According to DFT (r2SCAN), orthorhombic Ca$_{2}$Rh$_{4}$PtB$_{4}$ (Fmmm) has a density ρ of 8.02 g cm⁻³, an energy relative to the most stable decomposition products of -17 meV atom⁻¹, an energy of cohesion of 5.85 eV atom⁻¹ and a D(E$_{F}$) of 0.10 per eV per atom.
At the DFT (r2SCAN) level, orthorhombic Hf$_{3}$NbB$_{4}$ (Amm2) shows a density ρ of 11.16 g cm⁻³, an energy relative to the most stable decomposition products of 23 meV atom⁻¹, an energy of cohesion of 7.08 eV atom⁻¹ and a D(E$_{F}$) of 0.38 per eV per atom.